Simulation summary

- W7MoSe16 in P-6m2, no. 187, Mo vacancy defect (VMo): r²SCAN+rVV10 with HSE06 band edges zero-phonon line (ZPL) for electron capture at q = 0 0.99 eV, Franck–Condon relaxation energy on electron trapping by the 0 charge state 0.11 eV, avg. phonon energy (e⁻ capture at q = 0) 17 meV, lower-bound estimate of the Huang–Rhys parameter S for electron trapping in charge state 0 6.7, classical barrier for nonradiative electron capture in the 0 charge state 1.67 eV, emission peak energy for radiative electron capture in charge state 0 0.88 eV